First-principles data

| Formula | Space group | Case | Functional | Result |
|---|---|---|---|---|
| IrRh5S8 (iridium rhodium sulfide) | I-4m2, No. 119 | - | HSE06 | theoretical gap between filled and empty levels 0.000 eV |
| intermetallic ScAgZnAl | F-43m, No. 216 | - | HSE06 | density of states within about 0.2 eV of the Fermi level 0.245 states/eV per atom; mean Fermi velocity 9.838 10⁵ m/s |
| (101)-oriented intermetallic TbTi2Ga4 surface | I4/mmm, No. 139 | 8.4 Å thick layer | PBEsol | work function 4.42 eV |
| (100)-oriented plutonium oxybromide surface | P4/nmm, No. 129 | 4.0 Å thick layer | PBEsol+U | largest spin moment on one atom 4.213 μB |